| Crystal | Symmetry | Theory | Result |
|---|---|---|---|
| Al2SiS | I-42d | HSE12 | mean electron mass 0.33 m_e |
| TiIr2In | P4/mmm | MACE-MPA-0 (machine-learned potential) | shear modulus (Hill average) 54.61 GPa; Young's modulus (Hill average) 149.3 GPa; elastic constant C11 277.6 GPa; elastic constant C12 127.4 GPa; elastic constant C13 156.1 GPa; elastic constant C33 244.2 GPa |